HSE06 on r2SCAN geometries gives ZnO (No. 186) (wurtzite, uniaxial tension along [10-10], all other stress components relaxed) (remark: on a coarse k-mesh that may miss the band edges) a band gap (at r2SCAN's highest stress) of 2.17 eV. r2SCAN predicts that the N-for-O substitution in amorphous Ga-Zn oxide with 1 Ga to every 2 Zn (fourfold O site in the pristine host, with Ga at 1.85 Å and Zn at 1.97, 2.02 and 2.12 Å) (remark: a learned potential made the glass; not checked against measurements, and a related check on crystals missed; a single hole may be bound too weakly; one site in one model) has an effective correlation energy U of 1.10 eV. DLPNO-CCSD(T)/CBS//B3LYP-D4 plus ωB97M-V/SMD solvation predicts that Si-H bond cleavage in Si(SiH3)(OH)2-H (Si cluster model) by aqueous F⁻ (1 M etchant, 3 more waters treated explicitly, associative channel, distinct from the lowest-lying path found) (remark: this method missed its lab check) has a Gibbs energy barrier at 25 °C (largest rise from the reactants or any minimum reached first) of 80.1 kJ/mol. DD-r2SCAN gives the Zn_Si–B_Si center in c-Si (charge-state-specific ground-state geometry) (remark: the pair may not be bound) a relaxation volume (charge -2, Fermi level at the valence band top) of -13.3 Å³, a relaxation volume (charge -2, Fermi level at the conduction band bottom) of -7.9 Å³, a slope of the formation energy with tensile biaxial strain in the (001) plane (charge -2, Fermi level at the valence band top) of 104 meV/%, a slope of the formation energy with tensile strain under uniaxial stress along [110] (charge -2, Fermi level at the valence band top, minimum over orientations) of 33 meV/% and a slope of the formation energy with tensile strain under uniaxial stress along [110] (charge -2, Fermi level at the valence band top, maximum over orientations) of 64 meV/%. ωB97M-V//ωB97X-D3(BJ) gives the gas-phase dissociation Ru(allyl)Br(CO)2 → Ru(allyl)Br(CO) + CO (remark: not checked against measurements) a bond dissociation energy at 0 K of 1.13 eV. a collision-limit estimate on CCSD(T)//PBE0-D3(BJ) gives the gas-phase reaction Li(acnac) → Li + acnac (acnac: 4-methylamino-3-penten-2-onato) (remark: not checked against measurements) a log10 of an upper bound on the high-pressure rate constant in s⁻¹ (200 °C) of -30.7, a log10 of an upper bound on the high-pressure rate constant in s⁻¹ (300 °C) of -22.4 and a log10 of an upper bound on the high-pressure rate constant in s⁻¹ (400 °C) of -16.5. ωB97M-V/SMD//B3LYP-D4 predicts that the cleavage of the Si–H bond in the Si(GeH3)2(SiH3)–H cluster model of SiGe by OH⁻ in aqueous solution (plus 3 explicit H2O, etchant conc. 1 M, proceeding associatively) (remark: this method missed its lab check) has a Gibbs energy barrier at 25 °C (largest rise from the reactants or any minimum reached first) of 79.0 kJ/mol, a log10 of the Eyring rate per bond in s⁻¹ (25 °C, 1 mol/L of etchant) of -1.1 and a log10 of the second-order Eyring rate constant per bond in L mol⁻¹ s⁻¹ (25 °C, dilute limit) of -1.1. r2SCAN+rVV10//rev-vdW-DF2 gives NH3(a) + O(a) → NH2(a) + OH(a) on θ-CuAl2(001) (Al-terminated) (remark: the same calculation in rev-vdW-DF2 missed its lab check) an activation barrier from the separately adsorbed reactants of 0.80 eV.